Simulation summary

Formula	Space group	Case	Theory	Remark	Result
cubic CsAsCl6	F-43m, #216	-	WC	doubtful	hole mass (harmonic mean over directions) 3.242 m_e
rhombohedral NaSc2BiO6 (sodium scandium bismuth oxide)	R3, #146	-	DFT (r2SCAN)	doubtful	hole mass (harmonic mean over directions) 4.904 m_e
C12H16CdN2O8	C2/m	at 1.5 GPa	r2SCAN+D3(BJ)-ATM	doubtful	hole mass (harmonic mean over directions) 3.868 m_e
LuCuO2	R-3m	-	optPBE-vdW	doubtful	hole mass (harmonic mean over directions) 1.541 m_e
tetragonal CS2	P42/mnm, #136	pressurized to 2 GPa	HSE06+D3	doubtful	hole mass (harmonic mean over directions) 0.762 m_e
orthorhombic Ta2O5 (tantalum oxide)	Pbam, #55	uniaxial [100] strain of -2%	DFT (PBEsol)	doubtful	hole mass (harmonic mean over directions) 4.509 m_e
cubic Cu2MoO4 (copper molybdenum oxide)	Fd-3m, #227	-	DFT (PBEsol)	-	hole mass (harmonic mean over directions) 1.813 m_e
C4H8N2O3	P21	-	DFT (LDA)	-	hole mass (harmonic mean over directions) 2.405 m_e
scheelite-type WSrO4	-	uniaxial [110] strain of +3%	DFT (PBEsol)	doubtful	hole mass (harmonic mean over directions) 2.318 m_e
hexagonal Sc5C3N	P63mc, #186	-	DFT (r2SCAN)	doubtful: the gap is so narrow that the bands may be inverted	hole mass (harmonic mean over directions) 1.304 m_e
monoclinic Ca2Nb2O7 (calcium niobium oxide)	C2/m, #12	-	DFT (r2SCAN)	doubtful	hole mass (harmonic mean over directions) 1.914 m_e
triclinic C9H5N	P-1, #2	+1.5% equibiaxial strain in (001), other strain components zero	r2SCAN+rVV10	-	hole mass (harmonic mean over directions) 2.886 m_e; energy relative to the unstrained cell 0.327 meV/atom; mean in-plane stress, positive in tension 0.311 GPa
Cs2InBiBr6	Fm-3m	-	DFT (r2SCAN)	-	hole mass (harmonic mean over directions) 0.079 m_e
hexagonal SnAt2	P63mc, #186	-	GAM	-	hole mass (harmonic mean over directions) 0.479 m_e
triclinic C5H16N2O10P2	P-1, #2	pressurized to 2 GPa	DFT (LDA)	doubtful	hole mass (harmonic mean over directions) 6.245 m_e
Al3GaSe6	Cm	-1.5% biaxial strain in the (001) plane	DFT (PBEsol)	-	hole mass (harmonic mean over directions) 0.413 m_e; energy relative to the unstrained cell 2.769 meV/atom; mean in-plane stress, positive in tension -0.960 GPa